Simulation summary

| formula | symmetry | functional | calculated electronic band gap [eV] |
|---|---|---|---|
| Zr8Mo15O60(SeO4) | Cm, No. 8 | rev-vdW-DF2 | 3.15 |
| BaCe2EuO6 | Pmc21, No. 26 | hybrid DFT (HSE06) | 1.49 |